Simulation summary

According to RPBE//rev-vdW-DF2, the reaction Ir(EtCp)(cod)* → Ir(cyclo[C(CHCH3)CHCHCHCH])(cod)* + H* on Ir(111) precovered with 3.7 NH per nm² (1.61 nm² cell, cod: 1,5-cyclooctadiene) (remark: the search may have missed a lower arrangement of the layer; the reactant is unbound in this method, so this means little) has an activation energy from the adsorbed reactant of 1.51 eV.

At the r2SCAN+rVV10//rev-vdW-DF2 level, the reaction Ru(cymene)(chd)* → Ru(cyclo[CH2CHCHCHCHCH])(cymene)* + H* on Ru(0001) precovered with 10.1 H per nm² (1.59 nm² cell, chd: 1,3-cyclohexadiene, cymene: p-cymene) (remark: the same calculation in rev-vdW-DF2 missed its lab check on clean surfaces' barriers; the search may have missed a lower arrangement of the layer) shows an activation energy from the adsorbed reactant of 0.77 eV and a transition-state destabilization relative to the clean surface, both energies referenced to the gas (positive = less stable) of 0.33 eV.

According to RPBE//rev-vdW-DF2, the reaction TaI4* → TaI3* + I* on Si-terminated TaSi2(10-12) has an activation energy from the adsorbed reactant of 0.00 eV.

At the RPBE//rev-vdW-DF2 level, the reaction Ni(dmap)2* → Ni(dmap)* + dmap* on Si-terminated NiSi2(111) (dmap: 1-dimethylamino-2-propoxide) shows an activation energy from the adsorbed reactant of 0.76 eV and an energy of the activated complex relative to the reactant in the gas phase of 0.81 eV.

At the rev-vdW-DF2 level, the reaction RuHCl3* → RuCl3* + H* on Al-terminated RuAl(100) (remark: this method missed its lab check) shows an activation energy from the adsorbed reactant of 1.28 eV.

At the RPBE//rev-vdW-DF2 level, CH3Cl* → CH3* + Cl* on Rh(211) shows an activation energy from the adsorbed reactant of 0.69 eV and an energy of the activated complex relative to the reactant in the gas phase of 0.55 eV.

According to optB88-vdW//rev-vdW-DF2, the reaction CH3C(CH2)CH2* → tmm* + H* on Ru/Si-terminated CsCl-type RuSi(110) (tmm: trimethylenemethane) (remark: the same calculation in rev-vdW-DF2 missed its lab check) has an activation energy from the adsorbed reactant of 1.09 eV.

At the optB88-vdW//rev-vdW-DF2 level, H transfer from adsorbed cyclo[CH(CH3)CH2CH2CH2CH2] to the Si-terminated PtSi(011) surface (indexed with b < a < c) to form adsorbed cyclo[C(CH3)CH2CH2CH2CH2] (remark: the same calculation in rev-vdW-DF2 missed its lab check; further bonds break past the saddle) shows an activation energy from the adsorbed reactant of 1.07 eV and an energy of the activated complex relative to the reactant in the gas phase of 0.43 eV.